Computed values

GGA-PBEsol predicts that HfTiN2 (P4/mmm) has a DOS within ~0.2 eV of EF of 0.417 states/eV per atom and a mean Fermi speed of 7.247 10⁵ m/s.
GGA-PBE gives Zn2SSe (R3m) a volume per atom of 21.8 Å3/atom.
GGA-PBE gives ScInN2 (R-3m) (+1.5% uniaxial strain along [0001]) a strain energy per atom of 2.575 meV/atom and a uniaxial stress (+ tensile, − compressive) of 4.585 GPa.
GGA-PBEsol predicts that Fe2Si3 (P-4c2) (+0.75% uniaxial strain along [100]) has a volume per atom of 11.7 Å3/atom.
LDA gives titanium aluminide (P-6m2) a volume per atom of 15.8 Å3/atom.
GFN1-xTB (tight binding) gives In3Al2P5 (R3m) (+1.6% uniaxial strain along [0001]) a volume per atom of 24.6 Å3/atom.
GGA-PBE gives marcasite-type osmium diphosphide an isotropic shear modulus μ (Hill approximation) of 156.9 GPa, a Young's modulus (Voigt–Reuss–Hill average) of 377.6 GPa, a Hill-averaged Poisson ratio of 0.203, a longitudinal wave speed cL in a polycrystal of 6.719 km s⁻¹ and a S-wave velocity of the polycrystalline material of 4.101 km s⁻¹.
GGA-PBE predicts that Sr2CaTi2O7 (I4mm) (-0.75% uniaxial strain along [001]) has a mean lateral strain ε_lat of 0.199 %.
PBE+U gives Sr2Cr2Ti4O13 (C2/m) a formation energy of -3.25 eV per atom.
PET-OMat-S (machine-learned potential) predicts that PdNi3GeSi3 (Pm) has a volume per atom of 13.3 Å3/atom.
SevenNet-l3i5 (machine-learned potential) predicts that Ta8C5 (R-3m) (remark: without LO-TO splitting) has a highest-frequency Γ mode without LO–TO splitting of 623 cm-1.
HSE06@PBE predicts that Pb2ZrSnSe6 (Cm) has a computed band gap of 1.38 eV.
r²SCAN gives SrRuO3 (I4/mcm) (-1% biaxial strain in the (001) plane) an out-of-plane strain normal to (001) of 0.830 %.
GGA-PBEsol gives In2AsP (P-4m2) (+1.2% biaxial strain in the (001) plane) a volume per atom of 27.0 Å3/atom.
r²SCAN predicts that CdZnSn4O10 (Amm2) (+1% biaxial strain in the (010) plane) has a volume per atom of 13.8 Å3/atom.
HSE06@PBE gives CaZnO2 (P3m1) a computed band gap of 3.25 eV.